Calculated properties

At the LDA level, the point defect Va_Ga (q = 0) (site 2 of 2) in zinc gallium selenide (Zn3Ga2Se6) (R3, rhombohedral) (44-atom host supercell) (remark: doubtful: the moment doesn't fit the electron count, so bands are partly filled on this k-mesh) shows a net μ_spin per cell of 1.304 μ_B and a largest atomic spin magnetic moment of 0.144 μ_B.
According to r2SCAN, the (11-20) surface of zirconium nickel germanide (ZrNiGe) (P63mc, hexagonal) (slab thickness = 6.1 Å) has a surface formation energy of 2.27 J m-2.
At the PBEsol level, the (001) surface of hafnium gold sulfide (Hf4AuS8) (F-43m, cubic) (slab thickness = 10.4 Å) shows an electronic density of states near the Fermi level (within about 0.2 eV) of 0.259 states/eV per atom.
According to r²SCAN+D4, the Ca-Ag-Zn compound Ca3Ag2Zn (Cmmm, orthorhombic) has an electronic density of states near the Fermi level (within about 0.4 eV) of 0.676 states/eV per atom.
At the r²SCAN+SOC level, the (010) surface of calcium zirconium nitride (CaZr5N6) (C2/m, monoclinic) (slab thickness = 9.7 Å) (remark: doubtful) shows an electronic density of states near the Fermi level (within about 0.2 eV) of 0.331 states/eV per atom.
According to r2SCAN, Al6P5Sb (C2) has a me* of 0.30 m₀.
According to r2SCAN, a neutral Sb vacancy (next to 4 In) in In7GaAs6Sb2 (Pm) (32-atom cell) has an average outward relaxation of the first-neighbor shell around the defect of -0.335 Å and a max. displacement of host atoms of 0.654 Å.
According to HSE06, the point defect Va_Ge (q = 0) in nickel gallium germanide (Ni4Ga3Ge) (R3, rhombohedral) (32-atom host supercell) has an electronic density of states near the Fermi level (within about 0.4 eV) of 0.278 states/eV per atom.
According to r²SCAN0, stannite Cu2ZnGeSe4 (I-42m, tetragonal) has a calculated occupied-unoccupied gap of 1.661 eV.
At the r²SCAN+rVV10 level, the point defect Ni_Rh (site 1 of 2) in Ti-Rh-Al compound Ti6Rh7Al16 (Fm-3m, cubic) (1 out of 7) shows an electronic density of states near the Fermi level (within about 0.4 eV) of 0.468 states/eV per atom.
According to PBEsol, the Nb-Cr-Mn compound Nb5CrMn4 (P4/mmm, tetragonal) has a frequency of the lowest Γ-point optical mode (negative values denote imaginary frequencies) of 50.95 cm-1.
At the LDA level, the (10-10) surface of Ni2Zn2Ge (P-3m1) (3.4 Å film) shows an electronic density of states near the Fermi level (within about 0.2 eV) of 0.557 states/eV per atom.
At the SevenNet-0 (machine-learned potential) level, CoPt3Ni3 (Imm2) (remark: without LO-TO splitting) shows a highest-frequency Γ mode without LO–TO splitting of 233 cm-1.
At the HSE06 level, beryllium cadmium selenide (BeCd3Se4) (P-43m, cubic) shows a volume of 25.5 Å³ per atom.
At the HSE06 level, the (110) surface of Ir-Rh-Ni compound Ir4Rh5Ni (P4/mmm, tetragonal) (slab thickness = 5.7 Å) (remark: doubtful: it includes the strain energy of another functional's geometry) shows a surface formation energy of 2.78 J m-2.
According to r²SCAN+rVV10, Hf3Pd2NiGaAl2 (Amm2, orthorhombic) has a calculated VBM–CBM gap of 0.00 eV.
At the HSE06 level, the (100) Pb4SnSSe4 surface (I4/m, tetragonal) (slab thickness = 9.5 Å) shows an IP of 4.82 eV.
According to PBEsol, Sr5TaSb3O15 (P3m1, trigonal) has a formation enthalpy of -2.43 eV atom⁻¹.
At the SG4 level, the (010) surface of Zr-Ir-Zn compound Zr2IrZn (P21/m, monoclinic) (slab thickness = 6.5 Å) (remark: doubtful: it includes the strain energy of another functional's geometry) shows a surface formation energy of 2.04 J m-2.
At the HSE03 level, a (11-20) thin film of barium silver silicide (Ba2AgSi) (roughly 9 angstroms thick, using the ordered phase's crystallographic axes, outermost silver atoms replaced by zinc) shows a vacuum work function of 2.56 eV.
At the r2SCAN level, ordered Hf2.75Ti0.25N4 (Pm, monoclinic) shows a me* of 0.61 m₀.
According to HSE06, Ir substituting for Zn (site 1 of 8) in ZnS (P3m1) (3.12% Ir) (remark: doubtful: the moment doesn't fit the electron count, so bands are partly filled on this k-mesh) has a calculated maximum gap around the Fermi energy of 0.447 eV, a calculated occupied-unoccupied gap of 0.000 eV, a net μ_spin per cell of 1.5 μ_B and a largest atomic spin magnetic moment of 0.927 μ_B. As measured, undoped ZnS (zincblende, F-43m) has a band gap of 3.54 eV (300 K, direct).
At the r2SCAN level, Au8In (C2/m) (remark: doubtful) shows an electronic density of states near the Fermi level (within about 0.2 eV) of 0.286 states/eV per atom.
At the vdW-DF2 level, the (010) surface of lead cadmium tin telluride (Pb3CdSnTe5) (Cm, monoclinic) (slab thickness = 6.7 Å) (remark: doubtful: it includes the strain energy of another functional's geometry) shows a surface formation energy of 0.36 J m-2.
According to r2SCAN, a neutral Ir vacancy (4-fold site) in SrIr2In2 (P4/nmm) (30-atom cell) has an electronic density of states near the Fermi level (within about 0.4 eV) of 0.436 states/eV per atom.
At the HSE06 level, Cu2ZnGeS2Te2 (P1, triclinic) shows a volume of 22.8 Å³ per atom.
At the SG4 level, the point defect O_i (q = 0) in CdZn2S2Se (Cm, monoclinic) (36-atom host supercell) shows a calculated maximum gap around the Fermi energy of 1.265 eV and a calculated occupied-unoccupied gap of 1.265 eV.
According to rVV10, an ultrathin sheet of cobalt iodide (CoI3) (R-3, rhombohedral) (1L nanosheet) has a harmonic average of the effective mass of holes over crystal directions of 5.107 m₀.
According to v2-sregTM, the point defect Al_B in BaAg2BSe4 (I-42m, tetragonal) (1 out of 4) has an electronic density of states near the Fermi level (within about 0.4 eV) of 0.348 states/eV per atom.
According to PBEsol, the (001) ordered Ba0.5Sr0.5 surface (I41/amd, tetragonal) (slab thickness = 9.6 Å) has an electronic density of states near the Fermi level (within about 0.2 eV) of 1.422 states/eV per atom.
According to HSEsol, the point defect N_i (q = 0) in calcium indium nitride (Ca9In4N) (P-1, triclinic) (28-atom host supercell) has an electronic density of states near the Fermi level (within about 0.4 eV) of 0.480 states/eV per atom.
According to rVV10, the point defect Va_Hf (q = 0) (site 3 of 4) in ordered HfSe1.75Te0.25 (P3m1, trigonal) (36-atom host supercell) has an electronic density of states near the Fermi level (within about 0.4 eV) of 0.352 states/eV per atom.